DFT results

hcp Ru(10-10) with an O coverage of 7.6 atoms/nm², randomly deposited and annealed, mean of 2 samples, cut with its top layer 0.78 Å above the next, 92 Å² surface cell by LAK + Boltzmann transport (remark: the same calculation in r2SCAN missed its lab check; the samples are probably one ordered structure) -> degree of diffuse electron scattering, 1 - p (0 when purely specular) 0.797, resistivity size-effect coefficient per surface, Δρ × t, thick-film limit, average over current directions 5.39 μΩ cm nm, one surface's contribution to (ρ − ρ0)d in a thick film with current along [1-210] 7.05 μΩ cm nm, one surface's contribution to (ρ − ρ0)d in a thick film with current along [0001] 3.72 μΩ cm nm
Si-terminated fluorite NiSi2(111) under a thin melt-quenched Al2O3 layer, overlayer of 50 atoms/nm², averaged over 2 samples, substrate cut with its top layer 0.78 Å above the next (Ni) layer, surface cell area 151 Å² by PBEsol + Boltzmann transport (remark: the same calculation in r2SCAN missed its lab check on pure metals; a learned potential made the layer) -> degree of diffuse electron scattering, 1 - p (0 when purely specular) 0.674, (ρ − ρ_bulk)·d per surface of a thick film 19.10 μΩ cm nm